First-principles data

BaAuPdGe₂ (I4̄m2); TM (remark: doubtful: the cell isn't fully relaxed); calculated E_gap 0.0 eV
C₂As₂F₁₂N₂Te₄ (P2₁/c); HSE06+D3; calculated E_gap 2.2 eV
PtAu₂AgIn₂ (R3m), P = 4.5 GPa; hybrid DFT (HSE06); calculated E_gap 0.0 eV
Hf₆ZrTiN₂ (I4/mmm); HSE03; calculated E_gap 0.0 eV